At the r²SCAN level, Pb5SSe3Te (I4mm) shows a volume of 30.4 Å³ per atom.
At the PET-OMat-S (machine-learned potential) level, Ag4TeSeS6 (P1) shows a volume of 24.1 Å³ per atom.
According to r²SCAN, Ta2Zr2C3 (No. 12) has a density of states within about 0.2 eV of the Fermi level of 0.281 states/eV per atom.
At the GGA-PBEsol level, Cu5Fe3 (No. 10) (8 GPa) (remark: doubtful) shows a calculated band gap of 0.00 eV.
According to PET-MAD-S 1.6+D3(BJ) (machine-learned potential), ordered Mg0.5Cd0.5Se0.75Te0.25 (No. 5) has a volume of 28.6 Å³ per atom.
According to r2SCAN+rVV10, SiCl3 (No. 148) (ε_biax = -2.4% in the (0001) plane, all other strains zero) has an electron effective mass of 1.57 electron masses.
According to WC, CoAgS2 (No. 194) has a calculated smallest direct gap of 0.647 eV.
According to HSE, RbLi3S2 (C2/m) (+1.5% biaxial strain in the (100) plane) has a longest distance from Li to its first shell of neighbours of 2.821 Å and a strain normal to the (100) plane of -1.072 %.
According to MACE-MPA-0 (machine-learned potential), Mn2NiSn (P4/mmm) has a formation energy of -0.02 eV per atom.
According to HSEsol, ReRb3O4 (No. 44) has a calculated band gap of 3.00 eV.
According to rVV10, VZrS3Se (No. 6) (uniaxial [010] strain of +1.5%) has a magnetic moment of 0.17 μB per atom.
According to TM, LaGeNbO6 (P-31c) has a calculated band gap of 3.17 eV.